Formula  Symmetry  Functional  Result
LiMnN2  P63/mmc  DFT-r2SCAN  calculated band gap Eg 0.4 eV
BaLi₂Ge  Pmmn  r²SCAN+rVV10  formation energy per atom -0.5 eV/atom